Simulation summary

Formula; Symmetry; System; Method; Remark; Result
ordered inverse spinel Zn2SnO4; No. 91; Cd on the Zn site, 4c site, 4-fold coordinated by oxygen, average site–O distance 1.99 Å; DD-RSH-CAM; this charge state isn't settled; "d_NN(Cd–O) at q = +1 2.08 angstrom; distance of the Cd atom from the lattice site, charge +1 0.25 angstrom; d_NN(Cd–O) at q = 0 2.12 angstrom; distance of the Cd atom from the lattice site, charge 0 0.02 angstrom"
B-Nb2O5; C2/c; Cd on Nb's site; DD-RSH-CAM; -; "d_NN(Cd–O) at q = +2 2.12 angstrom; distance of the Cd atom from the lattice site, charge +2 0.40 angstrom; d_NN(Cd–O) at q = +1 2.15 angstrom; distance of the Cd atom from the lattice site, charge +1 0.23 angstrom; d_NN(Cd–O) at q = 0 2.13 angstrom; distance of the Cd atom from the lattice site, charge 0 0.35 angstrom"